Computed values

We ran r²SCAN on CoSF [P2/m, monoclinic] (at 300 K) and found that its κ-weighted median phonon group velocity for transport along the least conductive direction is 2.0 km/s and its median heat-carrier lifetime in the least thermally conductive direction is 6.4 ps.
We ran r²SCAN on PtSrO3 [Cmcm, orthorhombic] (at 600 K) and found that its κ-weighted median phonon group velocity for transport along the least conductive direction is 2.1 km/s and its median heat-carrier lifetime in the least thermally conductive direction is 12 ps.
When MoBr3 [P6_3/mcm, hexagonal] (at 300 K) is calculated with r²SCAN+U+rVV10, the median group velocity of heat-carrying phonons along the direction of highest thermal conductivity is 2.6 km/s and the median lifetime of heat-carrying phonons along the direction of highest thermal conductivity is 6.5 ps.
We ran r²SCAN on Cu2NaO2 [Pnma, orthorhombic] (at 300 K) and found that its median group velocity of heat-carrying phonons along the direction of highest thermal conductivity is 2.0 km/s and its median lifetime of heat-carrying phonons along the direction of highest thermal conductivity is 9.2 ps.